Calculated properties

## Co6IrNi5(001) in No. 71, 5.2 Å slab
PET-OMat-S (machine-learned potential) results
surface energy: 2.5 J/m²

## Ag3Mg2O6Pt(010) in No. 12, 13.8 Å slab
MACE-MPA-0 (machine-learned potential) results
surface energy: 0.7 J/m²